First-principles data

With transition-state theory on PBEsol with r2SCAN+rVV10's prefactor, we obtain for an isolated W adatom on Mo(110) with 25% Ga in the top layer (remark: not checked against measurements; the added element's arrangement is assumed; the prefactor is assumed, and may be tenfold off) a rate constant k$_{ex}$(25 °C) per path for exchange with a surface atom of 1.1e-05 s⁻¹, a rate constant k$_{ex}$(100 °C) per path for exchange with a surface atom of 0.031 s⁻¹, a rate constant k$_{ex}$(250 °C) per path for exchange with a surface atom of 260 s⁻¹ and a rate constant k$_{ex}$(400 °C) per path for exchange with a surface atom of 39000 s⁻¹.
With transition-state theory on r2SCAN+rVV10, we obtain for an isolated W adatom on Cu(100) with 25% Mg in the top layer (remark: not checked against measurements; a lower route may have been missed; the adatom is metastable, as it's lower once it enters or rearranges the surface; functionals disagree on its spin; the added element's arrangement is assumed; the prefactor is assumed, and may be tenfold off) a rate constant k$_{ex}$(25 °C) per path for exchange with a surface atom of 920 s⁻¹, a rate constant k$_{ex}$(100 °C) per path for exchange with a surface atom of 75000 s⁻¹, a rate constant k$_{ex}$(250 °C) per path for exchange with a surface atom of 1.1e+07 s⁻¹ and a rate constant k$_{ex}$(400 °C) per path for exchange with a surface atom of 1.8e+08 s⁻¹.